DFT results

At the DFT-r2SCAN level, the (100) face of Ni₂HfSi₂ in #139 (7.4 Å thick film) shows a calculated band gap of 0.00 eV.
According to DFT-r2SCAN, Zn₃Cu₂Hf₃ in #189 has a density of states within about 0.4 eV of the Fermi level of 0.736 states/eV per atom.
At the DFT-r2SCAN level, FrAlPo2 in C2/c shows an electron effective mass of 0.17 electron masses.
At the EV93 level, the (112̄0) face of MoVN₂ in #187 (8.4 Å thick film) shows a density of states within about 0.2 eV of the Fermi level of 0.460 states/eV per atom.